Compound & Method & Remark & Result \\
\hline
amorphous Al2O3/Nb3Cu interface & DFT (r2SCAN) & a learned potential made the glass; this method failed a lab check: effective work function on HfO₂ & EWF 3.89 eV \\
Ti3Sb on amorphous Al2O3 & DFT (r2SCAN) & a learned potential made the glass; this method failed a lab check: effective work function on HfO₂ & EWF 3.66 eV \\
Ti3Al on amorphous ZrO2 & DFT (r2SCAN) & a learned potential made the glass; this method failed a lab check: effective work function on HfO₂ & EWF 3.74 eV \\
MoNi on amorphous SiO2 & DFT (r2SCAN) & a learned potential made the glass & EWF 4.23 eV; metal work function after separation from the dielectric 4.38 eV; unrelaxed interfacial separation energy per unit area 1.05 J m⁻² \\
amorphous HfO2/Sc3Hf interface & DFT (r2SCAN) & a learned potential made the glass; this method failed a lab check: effective work function on HfO₂ & EWF 3.31 eV \\
amorphous HfSiO4/Be interface & DFT (r2SCAN) & a learned potential made the glass; this method failed a lab check: effective work function on HfO₂ & EWF 3.92 eV \\
amorphous ZrO2/Re interface & DFT (r2SCAN) & a learned potential made the glass; this method failed a lab check: effective work function on HfO₂ & EWF 4.30 eV \\
Ir3Ga on amorphous HfO2 & DFT (r2SCAN) & a learned potential made the glass; this method failed a lab check: effective work function on HfO₂ & EWF 4.55 eV \\
amorphous HfO2/Rh3Mo interface & DFT (r2SCAN) & a learned potential made the glass; this method failed a lab check: effective work function on HfO₂ & EWF 4.41 eV \\
Nb3Ta on amorphous Al2O3 & DFT (r2SCAN) & a learned potential made the glass; this method failed a lab check: effective work function on HfO₂ & EWF 3.98 eV \\
amorphous Al2O3/NbTc interface & DFT (r2SCAN) & a learned potential made the glass; this method failed a lab check: effective work function on HfO₂ & EWF 4.02 eV \\
amorphous HfSiO4/Ga3W interface & DFT (r2SCAN) & a learned potential made the glass; this method failed a lab check: effective work function on HfO₂ & EWF 4.27 eV \\
amorphous ZrO2/Be3Co interface & DFT (r2SCAN) & a learned potential made the glass; this method failed a lab check: effective work function on HfO₂ & EWF 3.73 eV \\
amorphous HfO2/ReTa interface & DFT (r2SCAN) & a learned potential made the glass; this method failed a lab check: effective work function on HfO₂ & EWF 3.83 eV \\
NbSn on amorphous HfO2 & DFT (r2SCAN) & a learned potential made the glass; this method failed a lab check: effective work function on HfO₂ & EWF 4.29 eV \\
amorphous SiO2/GaMg interface & DFT (r2SCAN) & a learned potential made the glass & EWF 3.65 eV; metal work function after separation from the dielectric 3.53 eV; unrelaxed interfacial separation energy per unit area 0.940 J m⁻² \\
amorphous HfO2/AlBe interface & DFT (r2SCAN) & a learned potential made the glass; this method failed a lab check: effective work function on HfO₂ & EWF 3.53 eV \\
amorphous HfO2/Zr3Pt interface & DFT (r2SCAN) & a learned potential made the glass; this method failed a lab check: effective work function on HfO₂ & EWF 3.48 eV \\
amorphous HfO2/BeTa interface & DFT (r2SCAN) & a learned potential made the glass; this method failed a lab check: effective work function on HfO₂ & EWF 3.68 eV \\
amorphous HfO2/Al3Pd interface & DFT (r2SCAN) & a learned potential made the glass; this method failed a lab check: effective work function on HfO₂ & EWF 3.47 eV \\
Y3Ti on amorphous HfO2 & DFT (r2SCAN) & a learned potential made the glass; this method failed a lab check: effective work function on HfO₂ & EWF 3.34 eV \\
Ti3Hf on amorphous SiO2 & DFT (r2SCAN) & a learned potential made the glass & EWF 3.69 eV; metal work function after separation from the dielectric 3.48 eV; unrelaxed interfacial separation energy per unit area 3.41 J m⁻² \\
amorphous HfO2/Ta3Ru interface & DFT (r2SCAN) & a learned potential made the glass; this method failed a lab check: effective work function on HfO₂ & EWF 3.83 eV \\
amorphous Al2O3/TiV interface & DFT (r2SCAN) & a learned potential made the glass; this method failed a lab check: effective work function on HfO₂ & EWF 3.68 eV \\
amorphous Al2O3/Pt3Ba interface & DFT (r2SCAN) & a learned potential made the glass; this method failed a lab check: effective work function on HfO₂ & EWF 3.68 eV \\
amorphous SiO2/Sc3Au interface & DFT (r2SCAN) & a learned potential made the glass & EWF 3.37 eV; metal work function after separation from the dielectric 3.02 eV; unrelaxed interfacial separation energy per unit area 3.38 J m⁻² \\
amorphous HfO2/La3Cu interface & DFT (r2SCAN) & a learned potential made the glass; this method failed a lab check: effective work function on HfO₂ & EWF 3.29 eV \\
amorphous ZrO2/Sn3Mo interface & DFT (r2SCAN) & a learned potential made the glass; this method failed a lab check: effective work function on HfO₂ & EWF 4.30 eV \\
amorphous SiO2/RuTi interface & DFT (r2SCAN) & a learned potential made the glass & EWF 3.94 eV; metal work function after separation from the dielectric 3.56 eV; unrelaxed interfacial separation energy per unit area 2.48 J m⁻² \\
amorphous ZrO2/RuV interface & DFT (r2SCAN) & a learned potential made the glass; this method failed a lab check: effective work function on HfO₂ & EWF 4.10 eV \\
amorphous SiO2/AlRh interface & DFT (r2SCAN) & a learned potential made the glass & EWF 4.19 eV; metal work function after separation from the dielectric 4.39 eV; unrelaxed interfacial separation energy per unit area 0.656 J m⁻² \\
amorphous HfO2/Tl3Co interface & DFT (r2SCAN) & a learned potential made the glass; this method failed a lab check: effective work function on HfO₂ & EWF 3.88 eV \\